Crystal & Symmetry & Case & experimental value & Functional & Remark & Result \\
\hline
Ca2Nb2O7 & C2/m & - & Ca2Nb2O7 (phase not stated): band gap 4.3 eV (powder) & HSE06 & - & computed E_gap 5.71 eV \\
GaMnO₃ & P6₃/mmc, no. 194 & - & - & r2SCAN & - & minimum optical phonon frequency ω_min at the Γ point (imaginary modes negative) 46.86 cm^-1 \\
Al₂In₂PSbAs₂ & Pm, no. 6 & - & - & PET-OMat-S (machine-learned potential) & - & minimum optical phonon frequency ω_min at the Γ point (imaginary modes negative) 53.10 cm^-1 \\
Au₂GeO₃ & Cc, no. 9 & - & - & r2SCAN & - & enthalpy of formation -0.69 eV per atom \\
CoSi & C2/m, no. 12 & - & CoSi (FeSi type, P213): formation enthalpy -24 kcal/mol & r2SCAN & - & enthalpy of formation -0.41 eV per atom \\
MgAl2Se4 & P-42m & - & - & TASK & doubtful & hole effective mass (harmonic mean over directions) 0.945 m_e \\
Cd₅MgS₆ & Cm, no. 8 & -2.4% (010) biaxial strain & - & PBEsol & - & elastic strain energy 7.630 meV per atom; average in-plane stress (σxx + σyy)/2 (tensile > 0) -2.065 GPa \\
YBa₂O₄ & I4/mmm, no. 139 & - & - & HSE06 & - & mean atomic volume 18.3 A^3/atom \\
Ba3P2O2S6 & P-3m1 & - & - & WC & doubtful: it includes the strain energy of another functional's geometry & enthalpy of formation -1.68 eV per atom \\
Cd₃Mg₃Se₂Te₄ & P3m1, no. 156 & +0.5% (0001) biaxial strain & - & LDA & - & mean atomic volume 31.1 A^3/atom \\
TaKP₂ & I4̄2d, no. 122 & - & - & WC & - & hole effective mass (harmonic mean over directions) 0.590 m_e \\
BaMg2Cu2 & I4/mmm & -0.75% uniaxial strain along [001] & - & PBEsol & - & minimum optical phonon frequency ω_min at the Γ point (imaginary modes negative) 95.15 cm^-1 \\
ZrTi2Cu & P4/mmm & - & - & PBEsol & - & bulk modulus K 121 GPa \\
Sr2AlO3H & I4mm & +3% biaxial strain in the (110) plane, other dimensions held & - & MN12-L & - & computed lowest direct band-gap energy E_dir 4.407 eV \\
ZnNaRb₂F₆ & Fm3̄m, no. 225 & - & - & HSE06 & without LO-TO splitting & highest optical phonon frequency at Γ 434 cm^-1 \\
AuNaS₃ & C2/c, no. 15 & - & - & PET-OMat-S (machine-learned potential) & without LO-TO splitting & highest optical phonon frequency at Γ 425 cm^-1 \\